Simulation summary

Calculations on a neutral Ni vacancy in VNi (P4/nmm, tetragonal) (supercell size: 32 atoms) with r2SCAN yield a density of states N(E) averaged over approximately E_F ± 0.4 eV of 0.893 states/eV per atom.

With PBEsol, we obtain for Zr6Al2P (P-62m) a density of states N(E) averaged over approximately E_F ± 0.4 eV of 1.011 states/eV per atom, an isotropic shear modulus μ (Hill approximation) of 57.36 GPa, a Young's modulus E in the Hill approximation of 148.4 GPa, a C11 of 198.8 GPa, a C12 of 74.45 GPa and a C13 of 90.14 GPa.

Calculations on Cu9Al2Ge (P4/mmm, tetragonal) with PBEsol yield a density of states N(E) averaged over approximately E_F ± 0.4 eV of 0.299 states/eV per atom.

Calculations on Co3Si (Fm-3m) with r²SCAN-L yield a density of states N(E) averaged over approximately E_F ± 0.4 eV of 0.755 states/eV per atom, a spin polarisation of the electronic states near the Fermi level of -44.17 % and a max. atomic spin moment m_s of 1.466 Bohr magnetons.